- Sc2V3O8 (C2/m): r²SCAN calculated band gap 0.64 eV
- magnesium ditantalate (Pbcn, orthorhombic): r²SCAN formation energy -3.15 eV per atom
- C$_{19}$Y$_{15}$ (P4/mnc, tetragonal): r²SCAN density 5.01 g/cm³, energy above competing phases 4 meV/atom, cohesive energy 6.54 eV/atom, states at Fermi level 0.25 per eV per atom
- CuPSr (10$\bar{1}$2) (P6$_{3}$/mmc, hexagonal): RPBE adsorption energy of C by RPBE 3.87 eV
- GeNiV (210) (Pnma, orthorhombic): r²SCAN (remark: on (210), next to Ni) barrier to splitting adsorbed CH4 in r2SCAN 0.85 eV, barrier to splitting gaseous CH4 in r2SCAN 0.709 eV, transition-state energy for splitting CH4 in r2SCAN 0.71 eV
- cerium(III) carbodiimide (C2/m, monoclinic): r2SCAN+rVV10 (remark: the magnetic order is undecided) net magnetic moment 0.00 μB per atom
- CuS$_{3}$ScSn (Cmc2$_{1}$, orthorhombic): r2SCAN+rVV10 volume 19.9 Å³ per atom
- Sr2YSbO6 (P21/c): HSE least vertical distance from the electrons' band to the next, near its edge, in HSE06, up to 5 eV 0.20 eV
- CuS$_{8}$Zr$_{4}$ (P3m1, trigonal): r²SCAN volume 21.7 Å³ per atom
- ZrTi4N6 (Cmcm): r²SCAN bulk modulus 262 GPa
- B$_{6}$Ba$_{3}$F$_{2}$O$_{11}$ (P2$_{1}$, monoclinic): r2SCAN+rVV10 bulk modulus 96 GPa
- La$_{3}$NSn (110) (Pm$\bar{3}$m, cubic): r²SCAN surface energy 0.92 J/m²